DFT results

ordered Mg2Sn0.25Ge0.75 (Pm-3m, No. 221); DFT (PBEsol); transverse acoustic velocity vT in polycrystalline form 3.411 km/s; Debye temperature ΘD from the average sound velocity 397.4 K
LaCu2BiO2Se2 (P4mm, No. 99), ε_biax = +0.5% in the (100) plane; LC-ωPBE; theoretical minimum vertical band gap 5.423 eV
ordered Zn1.5Cd0.5OSe (C2, No. 5); r2SCAN meta-GGA; theoretical Eg 0.84 eV
Ti4PtLi (P4/mmm, No. 123), (110)-plane biaxial strain: -2.4%, cell clamped out of plane; r2SCAN meta-GGA (remark: without LO-TO splitting); highest-frequency Γ mode without LO–TO splitting 428 cm-1
Fe6Al3VSi2 (Cmmm, No. 65), +1.6% [001] uniaxial strain, lateral dimensions fixed; r2SCAN meta-GGA; average nearest-neighbor distance 2.402 Å; shortest Al nearest-neighbour distance 2.462 Å; longest Al–neighbour distance in the first coordination sphere 2.865 Å
ordered GaP0.4As0.4Sb0.2 (R3m, No. 160), ε_biax = +0.5% in the (10-10) plane; PET-OMAD-S (machine-learned potential); V/N 22.8 Å³ per atom
ordered Ba2Zn2Si0.5Ge0.5Pb (Imm2, No. 44); r2SCAN meta-GGA; Ge–neighbour distance averaged over the 3 closest atoms 2.681 Å
Sr2NiZnN (P4/mmm, No. 123); rev-vdW-DF2; V/N 20.9 Å³ per atom